Computed values

Calculations on B20 FeGe (P2₁3, No. 198) with DFT-r2SCAN yield an electrons per atom (filled shells, Fe 3d) of 6.9, a band centre from the Fermi level (filled shells, Fe 3d) of -2.62 eV, an electrons per atom (filled shells, Ge 4s) of 1.5, a band centre from the Fermi level (filled shells, Ge 4s) of -9.31 eV, an electrons per atom (filled shells, Ge 4p) of 2.9 and a band centre from the Fermi level (filled shells, Ge 4p) of -4.55 eV.